Calculated properties

HSE06 run on tetragonal TlF (thallium fluoride) (space group #87) finished: computed electronic band gap = 3.71 eV
r2SCAN run on tetragonal intermetallic ScZr2OsCu2 (space group #123) finished: net magnetic moment μ = 0.00 μB per atom
r2SCAN run on tetragonal Ti5MoSb2 (titanium molybdenum antimonide) (space group #132) finished: net magnetic moment μ = 0.00 μB per atom
r2SCAN, from the elastic constants run on LiSbO3 (space group C2/m) finished: compressional wave speed in the polycrystal = 5.42 km/s, polycrystalline shear wave velocity v_s = 2.95 km/s, elastic Debye temperature = 408 K
r2SCAN+rVV10 run on Hg2SiSe4 (space group I-4) finished: density = 6.85 g/cc, signed distance to the hull of all other phases (positive above) = -9 meV atom⁻¹, E_coh = 2.81 eV/atom
r2SCAN+rVV10 run on monoclinic intermetallic YBi2 (space group #12) finished: V/N = 29.4 Å³/atom
r2SCAN run on orthorhombic CoGeAs (space group #31) (remark: the magnetic order is undecided) finished: net magnetic moment μ = 0.08 μB per atom
PBE run on monoclinic Na3NiMn2O6 (sodium nickel manganese oxide) (space group #5) finished: density = 4.40 g/cc, E_coh = 4.42 eV/atom